DFT results

crystal & symmetry & functional & calculated smallest direct gap [eV] \\
\hline
AlBN2 & Pmm2 & GLLB-SC & 4.591 \\